Computed values

r²SCAN predicts that the Σ9 (221)[1-10] symmetric tilt grain boundary in fcc Cu has a minimum Cu–Cu separation of 2.36 angstrom.

r²SCAN gives GaN in P63mc (wurtzite, (10-10)[0001] shear, all other stress components relaxed) (remark: past the first instability in r2SCAN) a lowest phonon frequency on a small supercell's q-grid at shear strain γ = 35% (zone-center acoustic modes omitted, negative for an unstable mode) of -0.72 THz.

r2SCAN+rVV10 gives Zr(NMe2)4 adsorbed on bare rutile SnO2(110) (associative (non-dissociative) adsorption at 0.78 nm⁻²) (remark: not checked against measurements; the gap nearly closes, so it's sensitive to the cell and method; depends on the slab's thickness) a ΔE_ads (negative means binding) of -4.38 eV.

transition-state theory on rev-vdW-DF2//r2SCAN+rVV10 (no better than guessing on published processes) gives the initial uptake of MoCl5 after the inhibitor benzotriazole (100 Pa; a full layer wherever it stays) on W(110) (bare) against a-Si3N4 terminated by NH2 at 4.3 per nm² and NH at 4.3 per nm² (P_prec = 10 Pa) (remark: this method missed its lab check on sticking probabilities; first steps on ideal surfaces, not a film's selectivity; one patch of a glass that a learned potential made; the limits are for a further step that takes 1 s or no time; the slab has a lower form; this approach missed its lab check on selectivity; uptake on Si3N4 is rough; uptake on W(110) may be too high) a minimum log10 ratio of the uptake rate on W(110) to that on Si3N4 at 250 °C of 13.4, a minimum log10 ratio of the uptake rate on W(110) to that on Si3N4 at 400 °C of 11.7, a minimum log10 ratio of the uptake rate on W(110) to that on Si3N4 at 550 °C of 10.7, an upper bound on log10 of the uptake-rate ratio, W(110) to Si3N4, at 250 °C of 25.6, an upper bound on log10 of the uptake-rate ratio, W(110) to Si3N4, at 400 °C of 21.2 and an upper bound on log10 of the uptake-rate ratio, W(110) to Si3N4, at 550 °C of 18.4.

transition-state theory on r2SCAN+rVV10 gives the reaction Si-N + H2 → Si-H + H-N of one molecule with one Si-N bond in a-SiOCN (11 at.% H, Si40O40N18C10H14 supercell) (reaction at one 1.75 Å bond selected for a low product state, where the attacked Si has 2 O and 2 N ligands and the departing N binds 3 Si at 125° and 126° to that bond) (remark: not checked against measurements; the glass is a bond-switching model; may be several orders of magnitude too high; no tunnelling or back reaction) a log10(k/s⁻¹) at 25 °C, with the molecule already next to the bond of -31.4 and a lg r at 25 °C (reaction frequency r per bond in s⁻¹, gas uptake equilibrated at 1 bar) of -32.8.

transition-state theory on rev-vdW-DF2//r2SCAN+rVV10 gives the reaction N-H* + MoCl5 → N-MoCl4* + HCl at a full inhibitor layer of CF3COOH (bound by CF3COOH + NH2* → C2O2F3* + NH3; 3.4 per nm²) on a-Si3N4 with an areal density of 4.3 per nm² for NH2 and 4.3 per nm² for NH (10 Pa gas pressure, 1.16 nm² cell) (remark: not checked against measurements; its edge-sharing tetrahedra may be unusually reactive; one patch of a glass that a learned potential made; the slab has a lower form; with estimated vibrations) a common logarithm of the net per-site reaction rate in s⁻¹ at 250 °C, competition from other reactions ignored of -18.4, a common logarithm of the net per-site reaction rate in s⁻¹ at 400 °C, competition from other reactions ignored of -14.7 and a common logarithm of the net per-site reaction rate in s⁻¹ at 550 °C, competition from other reactions ignored of -12.4.

binary-encounter-Bethe (BEB) theory on Hartree-Fock orbitals with an ωB97M-V threshold predicts that gaseous CFClI (name: chlorofluoroiodomethyl radical) (remark: not checked against measurements) has a Maxwell-averaged electron ionisation rate coefficient ⟨σv⟩ at Te = 2 eV of 3.5e-16 m³/s, a Maxwell-averaged electron ionisation rate coefficient ⟨σv⟩ at Te = 3 eV of 2.6e-15 m³/s, a Maxwell-averaged electron ionisation rate coefficient ⟨σv⟩ at Te = 5 eV of 1.6e-14 m³/s and a Maxwell-averaged electron ionisation rate coefficient ⟨σv⟩ at Te = 10 eV of 7.5e-14 m³/s.

r²SCAN predicts that F_O in amorphous In-Ga-Zn-O (In:Ga:Zn = 4:2:3) (n-type limit (EF at the CBM), chemical potentials set by ½F2 and ½O2, original first shell of the O site: Zn at 2.08 Å, In at 2.11, 2.18 and 2.21 Å) (remark: a learned potential made the glass; not checked against measurements; one site in one model) has a formation energy in charge state +1 of -1.33 eV.

HSE gives interstitial B in alpha-quartz SiO2 in P3221 (in its lowest form at each charge) (remark: it may have changed its form; not checked against measurements) a CTL (+1/-1) referenced to the valence band edge, +2% in-plane biaxial strain on (001) of 4.660 eV.

HSE predicts that SrAu3Al2 in Pnma (crystal structure from r²SCAN, cell edges b, c, a in order of increasing length) has an areal ballistic conductance for transport normal to the (111) plane of 0.355 ×10¹⁵ S/m².

r2SCAN+rVV10 gives the reaction Al-O + H2O → Al-OH + H-O of one molecule with one Al-O bond in amorphous Al2SiO5 (at one 1.87 Å bond picked as typical, with the attacked Al bonded to 5 O, and the leaving O to 4 Al at angles of 84°, 123° and 138° to the bond) (remark: not checked against measurements; a learned potential made the glass; other bonds change too; the search is unsure in glasses with a metal) an E(pre-reaction complex) − E(empty glass) − E(free molecule) of -0.51 eV.

ωB97M-V/SMD//B3LYP-D4 gives the aqueous cleavage of the Si-C bond of Si(OH)3-CH2OH (a cluster model of a low-k film, as made or after a plasma) by HF (3 extra explicit H2O, [etchant] = 1 M, associative pathway) (remark: this method missed its lab check) a gas-phase electronic term ΔE‡_gas of the Gibbs energy of activation at 25 °C of 82.9 kJ mol⁻¹, a continuum solvation contribution to ΔG‡ at 25 °C of 11.5 kJ mol⁻¹, a ΔZPVE term in ΔG‡ (25 °C) of 5.1 kJ mol⁻¹, a thermal enthalpy contribution to ΔG‡ at 25 °C of -3.2 kJ mol⁻¹ and an entropic contribution (−TΔS‡) to the Gibbs free energy of activation at 25 °C of 56.4 kJ mol⁻¹.

ωB97M-V/SMD//B3LYP-D4 gives Si-H bond cleavage in Si(GeH3)(SiH3)2-H (SiGe cluster model) by aqueous HF (3 extra explicit H2O, [etchant] = 1 M, associative pathway) (remark: this method missed its lab check) an electronic energy of the pre-reaction complex with respect to the separated reactants of -21.4 kJ mol⁻¹, a ΔE_elec of TS1 (Si–F formation, 2 H transfers) vs. separated reactants of 31.3 kJ mol⁻¹, an adduct-intermediate electronic energy measured from the reactants at infinite separation of 28.3 kJ mol⁻¹, an electronic energy change from the separated reactants to the second transition state, in which the Si–H bond is cleaved and H is transferred of 47.0 kJ mol⁻¹ and a relative electronic energy of the product complex (separated reactants set to zero) of -53.4 kJ mol⁻¹.

HSE gives an O vacancy occupied by a single H atom in amorphous In-Ga-Zn-O (In:Ga:Zn = 1:1:4) (mean over 3 sites with 1 Ga and 2 Zn nearby) (remark: a learned potential made the glass; not checked against measurements; the RPA puts such levels lower in energy; some of its traps are shallow in r2SCAN, and may ionise in a larger cell) a (+1/-1) transition level below the conduction band of -0.59 eV and a CTL (+1/-1) depth from the CBM, including any downhill hop at each charge of -0.69 eV.

ωB97M-V/SMD//B3LYP-D4 gives the cleavage of the Ga–P bond by HF in water for the GaCl2(H2O)-PH2 cluster model of GaP (3 additional explicit H₂O, etchant at 1 mol L⁻¹, path starting with binding of the new group at the metal center) (remark: this method missed its lab check; includes the metal's uptake of water; the metal may hold too few waters) a relative electronic energy of the product complex (separated reactants set to zero) of -65.1 kJ mol⁻¹.

LAK on r2SCAN geometries gives an In atom (neighbours O at 2.08, 2.09, 2.14, 2.25, 2.30 and 2.47 Å; nearest metal Zn at 3.19 Å; 5.2 Å from the defect) at an O vacancy (charge +1; the missing O was bonded to 2 In, 1 Ga and 1 Zn; nearest metals Ga at 1.7 Å, In at 2.4 Å, Zn at 2.6 Å, In at 2.8 Å and Zn at 3.2 Å) in amorphous form of InGaZnO4 (remark: a learned potential made the glass; this form is never the stable one in HSE06) a s-channel spin population in the atom's projector augmented-wave sphere of 0.002 electrons, an α minus β p-electron population in the atom's PAW sphere of 0.001 electrons and a d component of the site-projected spin magnetisation (PAW sphere) of 0.000 electrons.

RPBE//r2SCAN+rVV10 predicts that the etch reaction YF3(s) + HCl(g) → YF2Cl(g) + HF(g) of crystalline YF3 in Pnma (remark: only r2SCAN+rVV10 has a lab check's verdict) has a ΔE_rxn per atom removed (overall reaction) of 2.67 eV.

r2SCAN with HSE06 band edges gives sulfur replacing oxygen (SO) in tetragonal PbTiO3 in P4mm (1b site, CN = 1 (Ti), d_avg = 1.76 Å) (remark: an unsure finite-size correction; such peaks were too low in GaN) an emission peak energy for radiative electron capture in charge state +6 of 1.59 eV.

scalar-relativistic LDA gives an isolated pair of neutral Ti and V atoms (lowest electronic state found, head-on collision, by centre-of-mass energy) (remark: not checked against measurements) a closest-approach distance at 1000 eV of 0.4931 angstrom and a closest-approach distance at 3000 eV of 0.3307 angstrom.

DD-r2SCAN gives Sn on Hf's site in monoclinic HfO2 in P21/c (net spin 1 μB at charge -1 and 0 μB at charge -2) (remark: one charge is never the lowest (negative U); such barriers missed their lab check, and real ones can be far lower) a height of the crossing point above the initial-state minimum in the configuration coordinate diagram, electron capture at q = -1 of 0.08 eV and a nonradiative electron capture barrier in the Marcus approximation, charge state -1 before capture of 0.05 eV.

optB86b-vdW on r2SCAN geometries predicts that Fe migration by the vacancy mechanism in CuAl2 in I4/mcm (on Al's site, paired with a vacancy of Al) (remark: not checked against measurements; an upper bound; a lower path may be missing; activation energies built on it missed their lab check) has an in-plane migration barrier, (110) plane of 0.75 eV, an Em (3D), upper bound of 0.99 eV and a highest saddle-point energy for solute jumps, relative to the most stable solute–vacancy pair of 0.75 eV.

B3LYP-D4/C-PCM gives the first saddle point on the reaction path for Si–O bond rupture by H2SO4 in water-solvated Si(OH)3-OSiH3 (cluster model for SiO2) (3 further explicit waters, etchant at 1 mol/L, its parts already together, associative path; at this point: Si-O forms and 2 H transfers) a r(Si–O_leaving) of 1.796 angstrom, an imag. freq. (abs. value) of 460 cm⁻¹, a forming Si–O bond distance of 1.934 angstrom and an attack angle relative to the bond to the leaving group of 176 deg.

r²SCAN predicts that P substituting for Si at the (211) twin boundary in C11b WSi2 (energetically preferred site, 0.85 nm² of boundary area per solute atom) has a nearest Si neighbor distance of the P solute of 2.30 angstrom, a nearest W neighbor distance of the P solute of 2.48 angstrom, a Bader charge on the P solute atom of -1.04 e and a site volume of the P solute from Voronoi tessellation of 13.8 Å^3.

r2SCAN-D4/SMD//B3LYP-D4 gives Si–O bond cleavage in Si(OSiH3)2Cl-OSiH3 (a cluster model of SiO2) by HF together with H3O⁺ in aqueous solution (with 3 extra water molecules treated explicitly, 1 mol L⁻¹ preassembled etchant, via an associative pathway) (remark: this method missed its lab check; the change with temperature is unreliable) a log10 of the Eyring rate constant per bond (s⁻¹) at 80 °C and 1 M preassociated etchant of 0.3.

PBE0-D3(BJ)/SMD//B3LYP-D4 gives the aqueous reaction H2O2 + SiH(GeH3)3 → H2O + Si(OH)(GeH3)3 (undissociated molecules at 1 mol/L in pure water, no explicit solvent) (remark: checked against only a few measurements) a reaction Gibbs energy ΔrG at 25 °C of -390.2 kJ mol⁻¹.

r2SCAN on r2SCAN+rVV10 geometries predicts that an N atom (bonded to 3 C; one of 2 alike) of intact adsorbed 1,3-dimethylimidazol-2-ylidene on clean TiN(100) (θ = 0.86 nm⁻²) has a ground-state QTAIM charge of N of -1.33 e.

HSE06-D3(BJ)//r2SCAN+rVV10 predicts that the reaction Si3H8(g) → SiH(SiH3)2* + H* (dissociative adsorption) at the two atoms of one dimer (bare Ge and bare Ge) on clean Ge(001)-2×1 (2.56 nm² cell) (remark: r2SCAN+rVV10 missed its lab check on barriers) has a surface reaction barrier from the adsorbed reactant, E_act of 0.64 eV, an energy of the transition state above the separated reactants of -0.42 eV, an activation energy of the reverse reaction of 1.89 eV and an overall energy barrier (largest rise from any state to a later one) of 0.64 eV.

transition-state theory on rev-vdW-DF2//r2SCAN+rVV10 gives the reaction Hf(NEtMe)4 → C12H31HfN4* + H* (by C-H scission, on the surface's metal atoms; Hf(NEtMe)4 = tetrakis(ethylmethylamido)hafnium) on O-precovered Ru(0001) (θ = 0.25 ML, hcp hollows, 2×2 structure) (10 Pa gas pressure, 1.01 nm² cell) (remark: this method missed its lab check on sticking probabilities; assumes that the H is carried off; crowded by its periodic images; with estimated vibrations) a common logarithm of the net per-site reaction rate in s⁻¹ at 150 °C, competition from other reactions ignored of 4.1, a common logarithm of the net per-site reaction rate in s⁻¹ at 250 °C, competition from other reactions ignored of 4.1, a common logarithm of the net per-site reaction rate in s⁻¹ at 350 °C, competition from other reactions ignored of 4.0 and a common logarithm of the net per-site reaction rate in s⁻¹ at 450 °C, competition from other reactions ignored of 4.0.

r2SCAN on r2SCAN+rVV10 geometries gives a Cl atom (bonded to Si, and to Ir of the surface; one of 2 alike) of intact adsorbed SiHCl3 on O-covered Ir(111) (0.25 ML, fcc sites, 2×2) (θ = 0.98 nm⁻²) (remark: partly dissociated, with a bond stretched by over 18%; at best metastable, as a reacted form is lower) a ground-state QTAIM charge of Cl of -0.51 e, a q_Bader(Cl) with the core hole (hole charge included) of 0.00 e and an extra electrons in the adsorbate's Bader volumes with the core hole relative to the ground state (overestimate of charge transfer) of 0.60.

r2SCAN+rVV10 predicts that P42/nmc-phase Hf0.5Zr0.5O2 whose cation sites are 6.25% Ga and whose O sites are 1.56% vacant, the vacancies compensating the dopant (film constrained in plane to the (001) net of the polar phase, biaxially strained by -2%, own lowest-energy orientation, alloy modeled by one Hf15Zr15Ga2O63 SQS) (remark: not checked against measurements; the tetragonal cell is distorted, and is tetragonal only on average) has a mean high-frequency relative permittivity of 4.83.

r²SCAN gives the nitrogen–chlorine complex (NO–ClO) in α-Al2O3 (charge 0, atom: Cl with 4 Al at 2.10 to 2.28 Å, 1 N at 2.67 Å and 5 O at 2.69 to 2.73 Å, part of the defect) a Cl Bader charge q (ground state) of -0.92 e.

GGA-PBEsol gives the polar Pca2₁ phase of ZrO2 with 6.25 cat.% Sc and compensating vacancies on 1.56% of O sites ((111) epitaxial film, +1% biaxial strain, alloy modeled by one Zr30Sc2O63 SQS) (remark: not checked against measurements) a lattice parameter a of 5.266 angstrom, a b of 5.064 angstrom and a lattice constant c of 5.103 angstrom.